an O vacancy near the interface of amorphous Al2O3 on amorphous InGaZn4O7, 0.4 Å into the amorphous Al2O3 from interface 2, total charge +2, reaction: H in the O vacancy + H on a nearby anion → the vacancy + H2 by DFT-r2SCAN (remark: one path at one site in one model; an end point may not be fully relaxed; more than one step, with one saddle converged; only H's modes are counted; not checked against measurements) -> vibrational zero-point term in the forward activation barrier for ¹H -0.110 eV, zero-point vibrational energy (ZPVE) correction to the forward barrier height, deuterium case -0.078 eV, zero-point contribution to the barrier of the back reaction with hydrogen -0.025 eV, zero-point correction to the reverse barrier with deuterium -0.018 eV, ZPE(final state) − ZPE(initial state), H isotope -0.085 eV, ZPE correction to ΔE_rxn with D in place of H -0.060 eV